Simulation summary

We ran DFT-HSE06 on Fr2MoOI5 in I4mm (remark: not the ground state) and found that its largest on-site spin moment is 0.474 μB.